Calculated properties

ordered Ag2HgSi0.5Ge0.5STe3 [Cm]
functional: mBEEF
remark: doubtful: it includes the strain energy of another functional's geometry
ΔH_mix relative to Ag2HgGeSTe3 (Cm) and Ag2HgSiSTe3 (Cm): 0.538 meV/atom